Calculated properties

(0001) surface of β-Si3N4 bearing 6.0 NH2 and 6.0 NH per square nanometer, band of the antisymmetric N-H stretch of hydrogen-bonded NH2 bonded to Hf and Si (one mode per cell) at the reacting site before the step N-HfCl3* + N2H4 → N-HfCl2(NHNH2)* + HCl (earlier: HfCl4 binds at N-H and loses Cl as HCl), simulation cell of 1.5 nm² | rev-vdW-DF2 (remark: such values missed their lab check in r2SCAN+rVV10) | ν̃_harm: 3352 1/cm
cubic yttrium oxide, fluorine-on-oxygen substitution paired with an aluminum-on-yttrium substitution, charge -1, C1 symmetry, local vibrational mode: the 2nd highest of 2 | r2SCAN (remark: its lab check passed, but had no case like this; the structure may be metastable in r2SCAN; may lie within the host's longitudinal optical band) | ν_harm: 655 1/cm | harmonic vibrational frequency with ¹⁸O substituted for ¹⁶O at an O site 1.82 Å from the defect Al atom: 639 1/cm
(101) surface of α-cristobalite SiO2 with 4.9 Q³ silanols/nm², band of the wag of CH2 bonded to C and N (mixed with the umbrella of CH3 bonded to C; the lower in wavenumber of 2 such; one mode per cell) at the reacting site after the step O-H* + SiMe3(NEt2) → O-SiMe2(NEt2)* + CH4, simulation cell of 1.6 nm² | rev-vdW-DF2 (remark: such values missed their lab check in r2SCAN+rVV10; the product may have lower forms) | ν̃_harm: 1341 1/cm
hydroxyl-terminated monoclinic HfO2(-111) with 2.3 terminal and 2.3 bridged OH per nm², loss peak (mostly the O-H stretch of hydrogen-bonded OH bonded to two Hf) in the infrared difference spectrum (after less before, reacting groups only, field normal to the surface, 20 cm-1 line width) of the step O-H* + RuCp2 → O-Ru(C5H5)* + CpH, simulation cell of 1.3 nm² | r2SCAN+rVV10 (remark: such values missed their lab check in r2SCAN+rVV10; the product may have lower forms) | ν̃_harm: 3128 1/cm